Within HSE06 hybrid DFT, AlGa₂N₂As (Pm) is found to have a DOS near EF (about ±0.4 eV) of 0.050 states/eV per atom. Within BEEF-vdW, a Ta-on-vanadium substitution in CdI2-type vanadium ditelluride (site fraction 1/9) is found to have a DOS near EF (about ±0.4 eV) of 0.792 states/eV per atom, a near-EF spin polarization of 52.93 % and a highest spin magnetic moment among all atomic sites of 1.410 Bohr magnetons.